First-principles data

At the MACE-MPA-0 (machine-learned potential) level, Na2Pd3O4 (Immm) (+2% uniaxial strain along [001], other dimensions held) shows an energy relative to the unstrained cell of 2.208 meV/atom and a uniaxial stress, positive in tension of 2.686 GPa.

According to PBEsol, VRuPdAu (Pmmm) has a lowest optical phonon at the zone centre (negative if imaginary) of -56.55 cm⁻¹.

According to HSE06, Heusler TaCo₂Al (-2.25% biaxial strain in the (001) plane) has a volume of 12.8 Å³ per atom.

According to r2SCAN, MgSc₂B₆ (P6/mmm) has a volume of 9.9 Å³ per atom.

At the r2SCAN level, YbNi₄Cd (F-43m) (-3% biaxial strain in the (111) plane) shows a lowest optical phonon at the zone centre (negative if imaginary) of 126.6 cm⁻¹.

According to PET-OMAD-S (machine-learned potential), Si₂N₂O (disilicon dinitride oxide) (Cmc2₁) has a mean lattice thermal conductivity at 300 K of 63.19 W/(m K) and a mean lattice thermal conductivity at 300 K with a single isotope of each element of 64.10 W/(m K).

At the HSE06 level, Zn₃Si₅ (R-3m) (on the lattice of Zn3Ga5) shows a calculated band gap of 0.00 eV.

Experimentally, unstrained SiC (cubic, F-43m) has a smallest direct gap of 6.0 eV (300 K). According to r2SCAN+rVV10, 15R-silicon carbide (+0.8% uniaxial strain along [11-20]) has a calculated smallest direct gap of 3.645 eV.

According to SevenNet-l3i5 (machine-learned potential), ScPt₅S (P4/mmm) has a bulk modulus of 202 GPa.

At the PBE0 level, BaSrHgP₂ (Cmc2₁) shows a calculated band gap of 1.64 eV.

According to PBEsol, Al5AsSb4 (R3m) (at 1.5 GPa) (remark: without LO-TO splitting) has a highest zone-center phonon frequency of 362 cm⁻¹.

At the r2SCAN0 level, Cu2CdGeTe4 (I-42m) (at 1.5 GPa) (remark: doubtful) shows a calculated smallest direct gap of 1.534 eV.

According to optB88-vdW, ZrTi2Se6 (R-3) has a volume of 23.8 Å³ per atom.

At the PBEsol level, Ti₂MoRuN₂ (Imm2) (remark: doubtful: it relaxed to a cell whose proportions differ from the given one's by over 8%) shows a volume of 11.6 Å³ per atom.

At the PBEsol level, ordered ZrVSn₀.₂₅Ge₀.₇₅ (I4mm) shows a formation energy of -0.62 eV per atom.

In the lab, Ge (diamond, Fd-3m) at ambient pressure shows a thermal conductivity of 0.6 W/(cm K). According to PBEsol, diamond-cubic Ge (Fd-3m) (at 1 GPa) has a mean lattice thermal conductivity at 300 K of 53.23 W/(m K) and a mean lattice thermal conductivity at 300 K with a single isotope of each element of 59.27 W/(m K).

According to HSE06, Al4La (I4/mmm) has a density of states within about 0.2 eV of the Fermi level of 0.446 states/eV per atom.

At the PET-OMat-S (machine-learned potential) level, Sn2Ge3Se2TeS2 (Cm) shows a volume of 25.7 Å³ per atom.

At the HLE16 level, FrCsAgInCl6 (F-43m) shows a mean electron effective mass of 0.40 electron masses.

At the optPBE-vdW level, Cs₂AgTaSe₄ (Fddd) shows a calculated band gap of 2.14 eV.

At the r2SCAN level, RbScSe₂ (P-3m1) (on the lattice of KScSe2) shows a mean distance to the nearest neighbour of 2.873 Å and a mean distance from the Rb site to its 6 nearest neighbours of 3.322 Å.

At the HISS level, Y2Mn2CoNiGe4 (C222) shows a calculated band gap of 0.00 eV.

According to r2SCAN+D3(BJ), MgHfO₃ (magnesium hafnate) (R-3) (remark: doubtful) has a hole mass (harmonic mean over directions) of 2.127 m_e.

At the PBEsol level, Co₂Ir (P-6m2) (on the lattice of Ru2Ir) (remark: without LO-TO splitting) shows a highest zone-center phonon frequency of 194 cm⁻¹.